DFT results

When the (11-20) RbMgIrCl₆ surface (P312, trigonal) (12.5 Å film) is calculated with LDA, the EA is 5.48 eV. When the (11-20) CaYTeSe surface (R3m, rhombohedral) (6.3 Å film) is calculated with PET-OMAD-S (machine-learned potential), the surface formation energy is 0.81 J m-2. When a gallium-for-silicon substitution (site 2 of 4) in Pd₃NiSi₄ (Pm, monoclinic) (1 in 16) is calculated with LDA, the near-Fermi-level density of states (DOS, window half-width ≈ 0.4 eV) is 0.283 states/eV per atom. When a neutral cobalt vacancy defect (site 1 of 5) in IrCo₁₄Pt (P4/mmm, tetragonal) (32-atom cell) is calculated with PBEsol+DMFT, the largest persistent d-electron local moment in the paramagnet is 0.820 μ_B and the largest instantaneous d-shell moment m_inst is 1.652 μ_B. When the (100) Ca₃Ag₂F₈ surface (P2/m, monoclinic) (13.3 Å film) is calculated with HSE, the EA is 3.03 eV. We ran HSE on the (110) K₄AgCl₅ surface (I4, tetragonal) (13.5 Å film) and found that its mean nearest-neighbour distance is 2.878 angstrom, its extent of the slab's atomic coordinates along the surface normal is 12.16 angstrom and its min. internuclear distance is 2.686 angstrom. We ran r²SCAN on the (10-10) surface of Sr3PtGa3Ge2 (P-62m) (6.2 Å film) and found that its near-Fermi-level density of states (DOS, window half-width ≈ 0.2 eV) is 0.861 states/eV per atom. When calcium thiosilicate (Fddd, orthorhombic) is calculated with HSE, the calculated largest energy gap near the Fermi level is 3.731 eV and the calculated gap between the highest occupied and lowest unoccupied levels is 3.731 eV. When the (010) surface of alpha-RuP4 (P21/c) (9.3 Å film) is calculated with LDA, the E_vac − E_VBM is 5.38 eV. When a neutral hafnium vacancy defect in HfMn₄Al (F-43m, cubic) (24-atom cell, from the pure elements) is calculated with GGA-PBEsol, the ΔE_f is 4.66 eV. We ran PBEsol+D3(BJ) on a nitrogen-for-carbon substitution in BaCF (C2/m, monoclinic) (1 in 8) and found that its calculated largest energy gap near the Fermi level is 2.680 eV and its calculated gap between the highest occupied and lowest unoccupied levels is 0.000 eV. When the (11-20) Sr₂PtAl surface (R3m, rhombohedral) (8.7 Å film) is calculated with GGA-PBEsol (remark: doubtful), the near-Fermi-level density of states (DOS, window half-width ≈ 0.2 eV) is 0.728 states/eV per atom. We ran HSE on a lead-for-iridium substitution in A15 Cr₃Ir (1 in 8) (remark: doubtful: it includes the strain energy of another functional's geometry) and found that its substitution energy E_sub is 2.81 eV. We ran r2SCAN+rVV10 on a neutral magnesium vacancy defect in MgTiPd (P4/nmm, tetragonal) (54-atom cell) and found that its near-Fermi-level density of states (DOS, window half-width ≈ 0.4 eV) is 0.524 states/eV per atom. We ran HSE on the (110) CaSc₄Zn₅ surface (P4/mmm, tetragonal) (9.5 Å film) and found that its electron work function is 3.70 eV. We ran GGA-PBEsol on MgCu₂SiS₄ (I-42m, tetragonal) and found that its hole effective mass m_h* harmonically averaged over directions is 0.615 m_e, its VRH shear modulus G is 30.14 GPa, its Hill Young's modulus E_H is 80.77 GPa, its C11 is 113.7 GPa and its C12 is 76.90 GPa. When Ba₃LaY₃O₉ (R3, rhombohedral) is calculated with mBEEF (remark: doubtful), the hole effective mass m_h* harmonically averaged over directions is 1.805 m_e. We ran HSE on a neutral gallium-on-indium antisite defect (next to 1 In and 3 S) in InGaSTe (Pm, monoclinic) (32-atom cell, from the pure elements) (remark: doubtful: it includes the strain energy of another functional's geometry) and found that its ΔE_f is -0.08 eV. We ran r²SCAN on Ta₅Ti₃C₈ (C222, orthorhombic) and found that its lattice constant a is 6.249 angstrom, its unit-cell parameter b is 8.828 angstrom and its unit cell dimension c is 6.243 angstrom. We ran mBEEF on the (11-20) surface of Ba2PdSe (R-3m) (4.6 Å film) (remark: doubtful: it includes the strain energy of another functional's geometry) and found that its surface formation energy is 0.43 J m-2. We ran r²SCAN on MgCd₅Y₈Ag₂ (I4/mmm, tetragonal) and found that its volumetric mass density is 6.127 g/cm3, its mean nearest-neighbour distance is 3.187 angstrom, its lattice constant a is 5.236 angstrom, its unit cell dimension c is 29.92 angstrom, its average nearest-neighbor distance around Mg (CN = 8) is 3.254 angstrom and its average nearest-neighbor distance around Cd (CN = 8) is 3.236 angstrom. When the (010) Zr₆C₅O surface (C2/m, monoclinic) (4.9 Å film) is calculated with LDA, the electron work function is 3.88 eV. We ran LDA on the (001) surface of Pd2Al (Pnma) (11.7 Å film) and found that its electron work function is 4.77 eV. We ran GGA-PBEsol on a (100)-oriented film of Mo₂RuNi (about 8 Å thick ({110} on the underlying tetragonal axes)) and found that its electron work function is 4.55 eV. When a silicon-for-phosphorus substitution (site 2 of 3) in Ga₇NP₃As₃ (Cm, monoclinic) (1 in 9) is calculated with MACE-MPA-0+D3(BJ) (machine-learned potential) (remark: doubtful: the cells may differ in a second way, such as a distortion that only some of them made, so their differences needn't come from the stated change), the substitution energy E_sub is 0.95 eV. We ran HSE on the (010) surface of CaSn2Se3 (C2/m) (19.0 Å film) and found that its E_vac − E_VBM is 5.03 eV. When a nitrogen-for-sulfur substitution (next to 3 Ti) in TiPtS₄ (P-3m1, trigonal) (1 in 16) is calculated with vdW-DF2 (remark: doubtful: it includes the strain energy of another functional's geometry), the substitution energy E_sub is 1.26 eV. We ran GGA-PBEsol on RaMnSbF (P4/nmm) (remark: not the ground state) and found that its magnetization M is 0.95 μ_B/atom. When the (110) CoPdNi₂ surface (P4/mmm, tetragonal) (5.4 Å film) is calculated with GGA-PBEsol, the electron work function is 4.98 eV. When Na₂YScSe₄ (P2/m, monoclinic) is calculated with HISS, the bulk modulus B_0 is 45 GPa. We ran GGA-PBEsol on Ti6InGaSe (F-43m) and found that its atomic volume is 17.8 A^3/atom. We ran r²SCAN on the neutral boron interstitial in CaTl₃ (Pm-3m, cubic) (32-atom cell) and found that its near-Fermi-level density of states (DOS, window half-width ≈ 0.4 eV) is 0.519 states/eV per atom.